Computed values

crystal; symmetry; method; result
Bi2MnRhO8; Cmmm; r2SCAN; ρλ product along the least favorable axis 66.9 ×10⁻¹⁶ Ω m²
trigonal Ba1 Ca1 Si2 Zn2; P-3m1, trigonal; r2SCAN; "Fermi-level DOS projected onto Ba 5d orbitals (per eV per Ba atom) 0.53; Fermi-level DOS projected onto Ca 3d orbitals (per eV per Ca atom) 0.12; Fermi-level DOS projected onto Zn 3d orbitals (per eV per Zn atom) 0.006; Fermi-level DOS projected onto Si 3p orbitals (per eV per Si atom) 0.15"
orthorhombic Cl4 Hg1 Na2; Cmmm, orthorhombic; r2SCAN+rVV10; "energy above the convex hull 12 meV per atom; cohesive energy of the solid 2.76 eV/atom; density 3.78 g cm⁻³; energy of formation including the spin-orbit interaction -1.572 eV/atom"
Ca3PdP2; Pnma; r2SCAN; "shear modulus G 32.8 GPa; Young's modulus (Y) 82.6 GPa; Poisson's ratio σ 0.26; density 3.53 g cm⁻³; inverse volume compressibility 55.4 GPa; universal elastic anisotropy (AU) 0.43"
Mo6GaGe; Pm-3; r2SCAN; heat of formation -0.18 eV/atom
monoclinic La2 O6 Sc1 Ti1; P21/c, monoclinic; r2SCAN+U; "theoretical V(∂Eg^dir/∂V) 5.67 eV; volume dependence of the magnetic moment, ∂ln m/∂ln V 0.15; inverse volume compressibility 166 GPa"
NiPt12Cu3; P4/mmm; r2SCAN; "average Ni Bader charge 0.57 e; average Pt Bader charge -0.17 e; average Cu Bader charge 0.51 e"
triclinic Ag1 Ba1 O8 W2; P-1, triclinic; r2SCAN; "44 component of the elastic stiffness tensor in Voigt notation 33.6 GPa; 55 component of the elastic stiffness tensor in Voigt notation 36.5 GPa; 66 component of the elastic stiffness tensor in Voigt notation 45.2 GPa; 14 component of the elastic stiffness tensor in Voigt notation 13.7 GPa; 15 component of the elastic stiffness tensor in Voigt notation -16.9 GPa; 16 component of the elastic stiffness tensor in Voigt notation -9.7 GPa"